First-principles data

With r2SCAN+U, we obtain for Ba2FeHfO6 (Fm-3m) (remark: has imaginary modes) a phonon ω_min (imaginary modes negative) of -300 cm-1. With r2SCAN+U, we obtain for LiTi2O4 (P2/m) (remark: has imaginary modes) a phonon ω_min (imaginary modes negative) of -535 cm-1. With r2SCAN+U, we obtain for MoO6TiV (P42nm) (remark: has imaginary modes) a phonon ω_min (imaginary modes negative) of -247 cm-1 and a maximum phonon wavenumber of 790 cm-1. Calculations on MoO2Zn (R-3m) with r2SCAN+U (remark: has imaginary modes) yield a phonon ω_min (imaginary modes negative) of -153 cm-1. With r2SCAN meta-GGA, we obtain for AgF6GaSr (P-31c) (remark: has imaginary modes) a phonon ω_min (imaginary modes negative) of -51 cm-1, a maximum phonon wavenumber of 540 cm-1 and a frequency of the uppermost LO branch as q → 0 of 540 cm-1. With r2SCAN meta-GGA, we obtain for AgCu2InF8 (I-4) (remark: has imaginary modes) a phonon ω_min (imaginary modes negative) of -56 cm-1 and a maximum phonon wavenumber of 541 cm-1. Calculations on BaCo2F6 (P-31m) with r2SCAN+U (remark: has imaginary modes) yield a phonon ω_min (imaginary modes negative) of -16 cm-1, a maximum phonon wavenumber of 459 cm-1 and a frequency of the uppermost LO branch as q → 0 of 459 cm-1. With r2SCAN+U, we obtain for Na2CoP2O7 (P42/mnm) (remark: has imaginary modes) a phonon ω_min (imaginary modes negative) of -105 cm-1 and a maximum phonon wavenumber of 1232 cm-1. With r2SCAN+U, we obtain for CaMnO6SrTi (Pma2) (remark: has imaginary modes) a phonon ω_min (imaginary modes negative) of -89 cm-1, a maximum phonon wavenumber of 868 cm-1 and a frequency of the uppermost LO branch as q → 0 of 862 cm-1. With r2SCAN meta-GGA, we obtain for Pd8Se (I4/mmm) (remark: has imaginary modes) a phonon ω_min (imaginary modes negative) of -106 cm-1 and a maximum phonon wavenumber of 216 cm-1. Calculations on Ag3NiO8P2 (C2/m) with r2SCAN+U (remark: has imaginary modes) yield a phonon ω_min (imaginary modes negative) of -31 cm-1. With r2SCAN meta-GGA, we obtain for tetragonal dimolybdenum boride (remark: has imaginary modes) a phonon ω_min (imaginary modes negative) of -140 cm-1 and a maximum phonon wavenumber of 575 cm-1. Calculations on thallium tetrachloroaluminate (TlAlCl4) (Pnma) with r2SCAN+rVV10 (remark: has imaginary modes) yield a phonon ω_min (imaginary modes negative) of -21 cm-1, a maximum phonon wavenumber of 530 cm-1 and a frequency of the uppermost LO branch as q → 0 of 530 cm-1. With r2SCAN+U, we obtain for Sr3NiNb2O9 (P-3m1) (remark: has imaginary modes) a phonon ω_min (imaginary modes negative) of -131 cm-1 and a maximum phonon wavenumber of 861 cm-1. With r2SCAN meta-GGA, we obtain for Ba5HfN4F2 (Amm2) (remark: has imaginary modes) a phonon ω_min (imaginary modes negative) of -35 cm-1, a maximum phonon wavenumber of 669 cm-1 and a frequency of the uppermost LO branch as q → 0 of 655 cm-1. With r2SCAN+U, we obtain for BaFe12O19 (P63/mmc) (remark: has imaginary modes) a phonon ω_min (imaginary modes negative) of -39 cm-1 and a maximum phonon wavenumber of 726 cm-1. With r2SCAN+U+rVV10, we obtain for F7OV2 (Cm) (remark: has imaginary modes) a phonon ω_min (imaginary modes negative) of -22 cm-1, a maximum phonon wavenumber of 1117 cm-1 and a frequency of the uppermost LO branch as q → 0 of 1117 cm-1. Calculations on cesium superoxide (CsO2) (C2/m) with r2SCAN meta-GGA (remark: has imaginary modes) yield a phonon ω_min (imaginary modes negative) of -38 cm-1. Calculations on P3SmZn3 (P63/mmc) with r2SCAN meta-GGA (remark: has imaginary modes) yield a phonon ω_min (imaginary modes negative) of -19 cm-1. With r2SCAN meta-GGA, we obtain for SrY2PdO5 (P4/mbm) (remark: has imaginary modes) a phonon ω_min (imaginary modes negative) of -96 cm-1, a maximum phonon wavenumber of 748 cm-1 and a frequency of the uppermost LO branch as q → 0 of 747 cm-1. With r2SCAN meta-GGA, we obtain for K2NaRhF6 (Fm-3m) (remark: has imaginary modes) a phonon ω_min (imaginary modes negative) of -48 cm-1, a maximum phonon wavenumber of 597 cm-1 and a frequency of the uppermost LO branch as q → 0 of 597 cm-1. With r2SCAN meta-GGA, we obtain for O6P2Pd (C2/c) (remark: has imaginary modes) a phonon ω_min (imaginary modes negative) of -19 cm-1, a maximum phonon wavenumber of 1316 cm-1 and a frequency of the uppermost LO branch as q → 0 of 1305 cm-1. With r2SCAN meta-GGA, we obtain for BiGaO6W (P-31c) (remark: has imaginary modes) a phonon ω_min (imaginary modes negative) of -79 cm-1 and a maximum phonon wavenumber of 796 cm-1. With r2SCAN+rVV10, we obtain for Ba2Ca2P2Se (I4/mmm) (remark: has imaginary modes) a phonon ω_min (imaginary modes negative) of -129 cm-1, a maximum phonon wavenumber of 402 cm-1 and a frequency of the uppermost LO branch as q → 0 of 402 cm-1. With r2SCAN+U, we obtain for strontium cobaltite (SrCoO3) (C2/c) (remark: has imaginary modes) a phonon ω_min (imaginary modes negative) of -37 cm-1, a maximum phonon wavenumber of 691 cm-1 and a frequency of the uppermost LO branch as q → 0 of 685 cm-1. With r2SCAN+U, we obtain for Ca2O4V (Pbam) (remark: has imaginary modes) a phonon ω_min (imaginary modes negative) of -108 cm-1, a maximum phonon wavenumber of 747 cm-1 and a frequency of the uppermost LO branch as q → 0 of 745 cm-1. Calculations on Sc2GeO5 (C2/c) with r2SCAN meta-GGA (remark: has imaginary modes) yield a phonon ω_min (imaginary modes negative) of -18 cm-1, a maximum phonon wavenumber of 870 cm-1 and a frequency of the uppermost LO branch as q → 0 of 870 cm-1. Calculations on yttrium oxyfluoride (YOF) (Fddd) with r2SCAN meta-GGA (remark: has imaginary modes) yield a phonon ω_min (imaginary modes negative) of -104 cm-1, a maximum phonon wavenumber of 609 cm-1 and a frequency of the uppermost LO branch as q → 0 of 609 cm-1. Calculations on H4K2O6Os (I4/mmm) with r2SCAN meta-GGA (remark: has imaginary modes) yield a phonon ω_min (imaginary modes negative) of -960 cm-1, a maximum phonon wavenumber of 3872 cm-1 and a frequency of the uppermost LO branch as q → 0 of 3849 cm-1. With r2SCAN+rVV10, we obtain for AsCs2Tl (Amm2) (remark: has imaginary modes) a phonon ω_min (imaginary modes negative) of -9 cm-1, a maximum phonon wavenumber of 163 cm-1 and a frequency of the uppermost LO branch as q → 0 of 163 cm-1. With r2SCAN meta-GGA, we obtain for Cu2F2SeSr2Te (P4mm) (remark: has imaginary modes) a phonon ω_min (imaginary modes negative) of -18 cm-1, a maximum phonon wavenumber of 367 cm-1 and a frequency of the uppermost LO branch as q → 0 of 367 cm-1. With r2SCAN meta-GGA, we obtain for Ag3BiS3 (R3c) (remark: has imaginary modes) a phonon ω_min (imaginary modes negative) of -9 cm-1 and a maximum phonon wavenumber of 312 cm-1.